MnB4 [#58], ε_[001] = -1.5%, uniaxial
functional: v2-sregTM
total magnetic moment per atom: 0.1 μB per atom

LuFeSi [#63]
functional: hybrid DFT (HSE06)
remark: doubtful: it relaxed to a cell whose proportions differ from the given one's by over 8%
total magnetic moment per atom: 0.8 μB per atom

V2FeCo3 [C2], +4.5% biaxial strain in the (001) plane, other dimensions held
functional: DFT (r2SCAN)
remark: doubtful
total magnetic moment per atom: 0.9 μB per atom

CrV2CN2 [I4/mmm], on the lattice of CrNb2CN2
functional: optB88-vdW
remark: doubtful
total magnetic moment per atom: 0.3 μB per atom

MgLa2CrO6 [#148]
functional: HSE12s
total magnetic moment per atom: 0.2 μB per atom

Eu2Co3RuSi4 [#21], +3% axial strain along [010] at fixed cross-section
functional: DFT (r2SCAN)
total magnetic moment per atom: 1.4 μB per atom

Co3PtAl2 [#8]
functional: AM05
total magnetic moment per atom: 0.4 μB per atom

Co3Pt4Cu5 [#156], ε_[11-20] = -0.75%, uniaxial
functional: HISS
total magnetic moment per atom: 0.4 μB per atom

Heusler-type Mn3Si, +1% axial strain along [111] at fixed cross-section
functional: DFT (LDA)
total magnetic moment per atom: 0.4 μB per atom

SrCoSb [P63/mmc], on the lattice of SrPdSb
functional: DFT-PBEsol
total magnetic moment per atom: 0.5 μB per atom

Li3NpS4 [#69]
functional: HISS
total magnetic moment per atom: 0.2 μB per atom

Co4Ni3Ga [#139], at the lattice parameters of Pt4Ni3Ga
functional: MS-PBEl
total magnetic moment per atom: 1.1 μB per atom

TaNiCo4 [#216], at the lattice parameters of TaIrCo4
functional: DFT (r2SCAN)
total magnetic moment per atom: 1.1 μB per atom

CrPt5 [P4/mmm], +0.5% biaxial strain in the (001) plane
functional: vdW-DF2
total magnetic moment per atom: 0.2 μB per atom

Nb2Ir5Mn [#38]
functional: DFT-PBEsol
total magnetic moment per atom: 0.3 μB per atom

Fe4CoAl5 [#123]
functional: WC
remark: doubtful
total magnetic moment per atom: 0.0 μB per atom

NbCoNiAl [#216]
functional: WC
remark: doubtful
total magnetic moment per atom: 0.2 μB per atom

alpha-Fe, ↑↑↓ spin order
functional: MS-B86bl
total magnetic moment per atom: 0.7 μB per atom
experiment: Fe (Im-3m): saturation moment per atom = 2.22 μB (bulk)

Mg2MnCl6 [C2/m], spins alternating (110) planes
functional: rev-vdW-DF2
total magnetic moment per atom: 0.0 μB per atom

Ir8Fe [#139]
functional: DFT (LDA)
total magnetic moment per atom: 0.2 μB per atom

Pb2FeTaO6 [#25]
functional: LDA+U
remark: not the ground state
total magnetic moment per atom: 0.5 μB per atom

CaNi3SiGe3O12 [#148]
functional: LDA+U
total magnetic moment per atom: 0.3 μB per atom

ZrFeRu4 [#216]
functional: DFT-PBEsol
total magnetic moment per atom: 0.7 μB per atom

CrAsS4 [#12], relaxed from C2
functional: r2SCAN+rVV10
total magnetic moment per atom: 0.5 μB per atom